Simulation summary

r2SCAN+rVV10 gives Rb₃ScPu₂S₆ [C2/m] a mean electron effective mass of 37.00 m_e.

DFT (r2SCAN) predicts that BaAu₃Ga [P4/nmm] has a plasma frequency of 3.57 eV, a rms Fermi velocity of 7.09 ×10⁵ m/s, a resistivity times mean free path of 31.0 ×10⁻¹⁶ Ω m², a lowest plasma frequency of 2.96 eV, a highest plasma frequency of 4.55 eV and a resistivity times mean free path along best axis of 21.9 ×10⁻¹⁶ Ω m².